DFT results

[GGA-PBEsol] Cd2Zn3S2Se3 [No. 8], neutral vacancy on the zinc sublattice (V_Zn) (next to 3 S and 1 Se), 30-atom host supercell (remark: doubtful: the moment doesn't fit the electron count, so bands are partly filled on this k-mesh): net spin moment of the cell = 0.505 μB, largest spin moment on one atom = 0.074 μB